Computed values

Formula & Space group & Case & Method & Remark & Resistivity from phonons at 300 K (in the basal plane) [μΩ cm] & Resistivity from phonons at 300 K (along c) [μΩ cm] & Electron-phonon coupling constant λ & Electrons' mean free path at 300 K [nm] & experimental value \\
\hline
CaAlIn & I4/mmm & - & DFT (r2SCAN) & - & 23.01 & 31.18 & 0.562 & 7.894 & - \\
Lu2WMo & P4mm & on the lattice of Sc2WMo & DFT (r2SCAN) & - & 19.24 & 31.80 & 0.364 & 6.563 & - \\
SnAl3Sr2 & R-3m & - & DFT (r2SCAN) & - & 26.15 & 25.00 & 0.515 & 7.366 & - \\
Pt & Fm-3m & +2.25% biaxial strain in the (111) plane, other dimensions held & DFT (r2SCAN) & - & 14.28 & 12.90 & 0.852 & 3.987 & unstrained Pt (Fm-3m): electron–phonon coupling constant 0.6 (empirical, from tunnelling, Tc and specific heat); unstrained Pt (face-centered cubic, Fm-3m): resistivity 10.6 μΩ cm \\
AgPtY2 & P4/mmm & - & DFT (r2SCAN) & - & 20.32 & 21.72 & 0.561 & 5.014 & - \\
Zn2TaTi3 & P-3m1 & using the Ti3TaSn2 cell parameters & DFT (r2SCAN) & doubtful & 258.2 & 183.0 & 1.297 & 0.746 & - \\
Al5CuRu4 & P-6m2 & - & DFT (r2SCAN) & - & 19.41 & 4.715 & 0.313 & 11.63 & - \\
Cu3Ni2Zr & P6/mmm & - & DFT (r2SCAN) & - & 20.55 & 8.246 & 0.219 & 9.911 & - \\
CdAuBaGe2 & I-4m2 & - & DFT (r2SCAN) & - & 28.48 & 25.91 & 0.480 & 7.800 & - \\
GaAgAu2 & P4/mmm & using the Pd2AgGa cell parameters & DFT (PBEsol) & - & 5.329 & 6.195 & 0.346 & 15.90 & - \\
rhodium metal & P6_3/mmc & -2% biaxial strain parallel to (0001) & DFT (r2SCAN) & - & 7.018 & 6.330 & 0.422 & 6.490 & unstrained Rh (Fm-3m): resistivity 4.51 μΩ cm (293 K, cold worked), resistivity 4.3 μΩ cm (273 K, residual resistivity subtracted), electron–phonon coupling constant 0.27 (empirical, from tunnelling, Tc and specific heat) \\
Al2AuTi & P4/mmm & - & DFT (r2SCAN) & - & 13.67 & 11.23 & 0.246 & 11.00 & - \\